{"formula": "Al3In3P2N3Sb", "sg": "Pmm2", "xc": "DFT-r2SCAN", "formation energy per atom [eV atom⁻¹]": -0.32}
{"formula": "C1 F3 Ge1 I3", "sg": "No. 12", "xc": "HSE06+BSE", "binding energy Eb of the lowest-energy direct exciton [eV]": 1.321}
{"formula": "Cu1 La2 Ni1", "sg": "No. 11", "xc": "SevenNet-0 (machine-learned potential)", "remark": "doubtful: it relaxed to a cell whose proportions differ from the given one's by over 8%; without LO-TO splitting", "maximum zone-center phonon frequency (no LO-TO splitting) [1/cm]": 111}
{"formula": "Ti4Mo5Al", "sg": "P4/mmm", "xc": "PET-OMat-S (machine-learned potential)", "lowest zone-centre optic mode frequency (negative when imaginary) [1/cm]": 37.49}
{"formula": "Ba5 Bi4", "sg": "No. 64", "case": "under 2 GPa", "xc": "DFT-HSE06", "computed lowest direct bandgap [eV]": 0.834}
{"formula": "Co1 Cu1 Pt4 Ru2", "sg": "No. 123", "xc": "PET-OMat-S (machine-learned potential)", "mean atomic volume [A^3/atom]": 14.2}
{"formula": "ordered Mg0.5Zn0.5Se0.25Te0.75", "sg": "No. 115", "xc": "PBEsol0", "computed lowest direct bandgap [eV]": 3.129, "median optical transition energy [eV]": 6.367}
{"formula": "Ta3WB4", "sg": "Pm", "xc": "RPA@r2SCAN", "relative energy vs. Cm ordering [meV atom⁻¹]": -4.349}
{"formula": "Ga1 Mg4 Sn5", "sg": "No. 123", "case": "+2% strain applied along the [110] axis", "xc": "DFT-PBEsol", "mean atomic volume [A^3/atom]": 23.2}
{"formula": "Ba3Sr3Ir3Al2Ga", "sg": "Cm", "case": "-1.6% uniaxial strain along [010]", "xc": "HSEsol", "computed electronic band gap [eV]": 0.00}
{"formula": "ordered Hf0.125Zr0.875", "sg": "No. 71", "case": "under biaxial strain of +1.2% in the (100) plane", "xc": "PET-OMAD-S (machine-learned potential)", "mean atomic volume [A^3/atom]": 22.5}
{"formula": "Co7 Fe1", "sg": "No. 44", "xc": "DFT-PBEsol", "net magnetic moment μ [μB/atom]": 1.66}